Simulation summary

| Crystal | Symmetry | Functional | Remark | Result | expt. |
|---|---|---|---|---|---|
| NaMn4O8 | P1 | r2SCAN+U | - | volume 10.6 Å³/atom | - |
| TiCrB2 | Pmc21 | r2SCAN | - | density 5.44 g/cm³; energy above competing phases 124 meV/atom; cohesive energy 5.85 eV/atom; states at Fermi level 0.20 per eV per atom | - |
| FrTaCl6 | C2/c | HSEsol | - | formation energy -1.71 eV/atom | - |
| FeCuBe4 | F-43m | r2SCAN | - | magnetic moment 0.00 μB/atom | - |
| KLiS | F-43m | PBE | - | magnetic moment 0.00 μB/atom | - |
| LaPd3B2 | P6/mmm | r2SCAN | the magnetic order is undecided | magnetic moment 0.06 μB/atom | - |
| CsMnHfAsS2 | Cmcm | r2SCAN | - | density 5.35 g/cm³; energy above competing phases 44 meV/atom; cohesive energy 4.48 eV/atom | - |
| KLiCdS2 | R3m | r2SCAN+rVV10 | - | formation energy -1.21 eV/atom | - |
| ThCl3 | P6_3/mcm | r2SCAN+rVV10 | - | density 4.56 g/cm³; energy above competing phases 159 meV/atom; cohesive energy 4.84 eV/atom | - |
| NiAs-type MnO | - | r2SCAN+U | - | largest atomic moment 4.23 μB; magnetisation 0.00 T; lead of parallel spins over the best other order -130 meV per magnetic atom | MnO (Fm-3m): ordered moment 4.79 μB (for Mn) |
| NbSe2 | P-6m2 | vdW-DF-cx | - | density 6.51 g/cm³; energy above competing phases 7 meV/atom; states at Fermi level 0.93 per eV per atom | NbSe2 (2H, P63/mmc): density 6.3 g/cm³ |
| CaY2ThTe6 | C2/m | HSE06 | - | calculated band gap 1.72 eV | - |
| Na3HfF7 | Fmm2 | HSE06 | - | calculated band gap 8.56 eV | - |
| LiHF2 | P3221 | HSE06 | - | volume 11.5 Å³/atom | - |
| CoReF6 | R-3 | PBE | - | density 5.33 g/cm³; energy above competing phases -5 meV/atom; cohesive energy 4.40 eV/atom | - |
| Tl2SrP4O12 | I-4 | r2SCAN | - | magnetic moment 0.00 μB/atom | - |